First-principles data

PET-OMAD-S (machine-learned potential) predicts that Pd3AuSn2Sb6 (palladium gold tin antimonide) [R-3] has a volume per atom of 23.1 Å³/atom.

DFT (r2SCAN) gives Ba2Sr3CaO6 [C2] a volume per atom of 18.0 Å³/atom.